Calculated properties

| Crystal | Symmetry | System | Method | Remark | Electronic DOS in a window of about ±0.2 eV centered on the Fermi energy [states/eV per atom] |
|---|---|---|---|---|---|
| monoclinic MoPtSi₄Ti₂ | Pm, No. 6 | under 4 GPa pressure | DFT-r2SCAN | - | 0.383 |
| tetragonal Cu₂O₄SnZn | P4mm, No. 99 | under 3 GPa pressure | rev-vdW-DF2 | doubtful | 0.305 |